Computed values

- gas-phase proton-transfer reaction WHCl4 + H2 → WH2Cl3 + HCl: transition-state theory with Eckart tunneling on ωB97M-V//ωB97X-D3(BJ) (ωB97X-V for some structures) (remark: this method missed its lab check on rates; strong spin-orbit coupling is left out) log10 of the fraction of collisions leading to reaction at 100 °C (high-pressure limit) -16.1, log10 of the fraction of collisions leading to reaction at 200 °C (high-pressure limit) -13.4, log10 of the fraction of collisions leading to reaction at 300 °C (high-pressure limit) -11.6, log10 of the fraction of collisions leading to reaction at 400 °C (high-pressure limit) -10.4
- gas-phase protolysis Rh(EtCp)(chd) + PH3 → Rh(PH2)(chd) + EtCpH, EtCpH: 1-ethylcyclopentadiene, chd: 1,3-cyclohexadiene: transition-state theory with Eckart tunneling on ωB97M-V//ωB97X-D3(BJ) (remark: this method missed its lab check on rates) log10 of the fraction of collisions leading to reaction at 100 °C (high-pressure limit) -23.1, log10 of the fraction of collisions leading to reaction at 200 °C (high-pressure limit) -19.2, log10 of the fraction of collisions leading to reaction at 300 °C (high-pressure limit) -16.6, log10 of the fraction of collisions leading to reaction at 400 °C (high-pressure limit) -14.8
- gas-phase proton-transfer reaction WOF4 + H2O2 → WO(OOH)F3 + HF: transition-state theory with Eckart tunneling on ωB97M-V//ωB97X-D3(BJ) (remark: this method missed its lab check on rates) log10 of the fraction of collisions leading to reaction at 100 °C (high-pressure limit) -8.8, log10 of the fraction of collisions leading to reaction at 200 °C (high-pressure limit) -8.0, log10 of the fraction of collisions leading to reaction at 300 °C (high-pressure limit) -7.4, log10 of the fraction of collisions leading to reaction at 400 °C (high-pressure limit) -6.9
- gas-phase proton-transfer reaction ZrCl3I + HI → ZrCl2I2 + HCl: transition-state theory with Eckart tunneling on ωB97M-V//ωB97X-D3(BJ) (remark: this method missed its lab check on rates) log10 of the fraction of collisions leading to reaction at 100 °C (high-pressure limit) -9.7, log10 of the fraction of collisions leading to reaction at 200 °C (high-pressure limit) -8.4, log10 of the fraction of collisions leading to reaction at 300 °C (high-pressure limit) -7.5, log10 of the fraction of collisions leading to reaction at 400 °C (high-pressure limit) -6.9